First-principles data

Al2GeO5 (I41/amd)
functional: r2SCAN meta-GGA
calculated density: 4.00 g/cc
energy relative to competing phases: 83 meV atom⁻¹
E_coh: 5.82 eV per atom

SrSi2O5 (C2/c)
functional: r2SCAN meta-GGA
calculated density: 3.32 g/cc
energy relative to competing phases: 28 meV atom⁻¹
E_coh: 6.32 eV per atom